Calculations on YSc2Se3 (space group Immm, no. 71) with r2SCAN yield a wavelength of the dip in R(λ) of 410 nm and a reflectivity at the dip wavelength of 6 %. Calculations on Fe3NiRh12 (space group P4/mmm) with r2SCAN yield a DOS(EF) of 0.92 per eV per atom.